Computed values

Within PBE, VN (P6$_{3}$mc) (under 8 GPa pressure) is found to have a density of electronic states g(E) within roughly 0.2 eV on either side of the Fermi level of 0.459 states/eV per atom and an avg. Fermi velocity v$_{F}$ of 2.304 10⁵ m/s.
Within PBEsol, KBiO$_{3}$ (Pm$\bar{3}$m) (lattice parameters set to KNbO$_{3}$ values) (remark: doubtful) is found to have a density of electronic states g(E) within roughly 0.2 eV on either side of the Fermi level of 0.180 states/eV per atom.
L10 NiPt (P4/mmm) was studied in r²SCAN, where its density of electronic states g(E) within roughly 0.2 eV on either side of the Fermi level equals 1.387 states/eV per atom and its avg. Fermi velocity v$_{F}$ equals 3.819 10⁵ m/s.
Li$_{4}$CuAsF$_{3}$ (P6/mmm) (under +2.4% shear between [0001] and [11$\bar{2}$0]) was studied in PBEsol, where its density of electronic states g(E) within roughly 0.2 eV on either side of the Fermi level equals 0.447 states/eV per atom, its strain energy E$_{s}$ equals 0.057 meV/atom and its τ$_{shear}$ equals 0.064 GPa.
Within r²SCAN, a sheet of GaNbTe$_{2}$Se$_{2}$ is found to have a density of electronic states g(E) within roughly 0.2 eV on either side of the Fermi level of 0.384 states/eV per atom.
Mg$_{2}$Zn (I4/mmm) was studied in PBE, where its density of electronic states g(E) within roughly 0.2 eV on either side of the Fermi level equals 0.328 states/eV per atom and its avg. Fermi velocity v$_{F}$ equals 11.65 10⁵ m/s.
Within LAK, LuNi$_{2}$B$_{2}$C (I4/mmm) is found to have a density of electronic states g(E) within roughly 0.2 eV on either side of the Fermi level of 0.474 states/eV per atom.
Within PBEsol, a sheet of TiSeTe is found to have a density of electronic states g(E) within roughly 0.2 eV on either side of the Fermi level of 0.428 states/eV per atom.
Within PBEsol, Ag$_{3}$Au$_{5}$ (I4/mmm) (remark: doubtful: the k-mesh, or the interpolation on it, may be too coarse) is found to have a density of electronic states g(E) within roughly 0.2 eV on either side of the Fermi level of 0.282 states/eV per atom.
EuAl2Si2 (P-3m1) (+1% uniaxial strain along [0001]) was studied in r²SCAN (remark: doubtful), where its density of electronic states g(E) within roughly 0.2 eV on either side of the Fermi level equals 0.515 states/eV per atom and its electron spin polarization in an energy window around E$_{F}$ equals 78.09 %.
Within LDA (VWN), MoSn2S3Se3 (P3m1) (remark: doubtful) is found to have a density of electronic states g(E) within roughly 0.2 eV on either side of the Fermi level of 0.213 states/eV per atom.
Within PBE, TiNbN$_{2}$ (I4$_{1}$/amd) is found to have a density of electronic states g(E) within roughly 0.2 eV on either side of the Fermi level of 0.456 states/eV per atom.